DFT results

Compound & Case & Functional & Remark & ΔE$_B$(Ca 2p) relative to the perfect crystal [eV] \\
\hline
cubic CaF$_2$ & La at the Ca position (LaCa), charge +1, atom: Ca with 8 F at 2.31 to 2.40 Å, 3.9 Å from the defect & PBEsol ΔSCF on r2SCAN geometries & such values missed their lab check, which had only other elements & 0.52 \\